DFT results

crystal  space group  case  theory  remark  result
tetragonal ZrTa5Pt2  P-4m2, tetragonal  -  MACE-MPA-0 (machine-learned potential)  without LO-TO splitting  highest-frequency Γ mode without LO–TO splitting 166 cm⁻¹
tetragonal HgTe  P42/mnm, tetragonal  (001) biaxial strain, ε_∥ = +1.5%, ε_⊥ = 0  Stillinger-Weber (force field)  -  energy relative to the unstrained structure 4.002 meV atom⁻¹; average in-plane stress (tensile positive) 1.147 GPa
YSc5N6  P-3m1  -  PBEsol  -  ΔE_f -2.0 eV atom⁻¹
CaSc2SnO6  R3  on the lattice of CaY2SnO6  r2SCAN  -  lowest zone-centre optic mode frequency (negative when imaginary) 133.3 cm⁻¹; average high-frequency dielectric constant 4.115; static refractive index n(0) averaged over directions 2.029; birefringence (n_e − n_o) -0.085
TiNi2  Fd-3m  +0.8% uniaxial strain along [001]  PET-OMAD-S (machine-learned potential)  -  average volume per atom 12 Å3/atom
rhombohedral Zr2CO  R-3m, rhombohedral  uniaxially strained by -0.5% along [0001]  AM05  -  average volume per atom 12 Å3/atom
orthorhombic BaBi2S4  Cmcm, orthorhombic  -  PBEsol  doubtful  average high-frequency dielectric constant 11.47; static refractive index n(0) averaged over directions 3.387
orthorhombic BaSrCdP2  Cmc21, orthorhombic  -  PBEsol  -  transverse elastic wave velocity in the polycrystal 2.442 km s⁻¹; Debye temperature Θ_D from the average sound velocity 267.1 K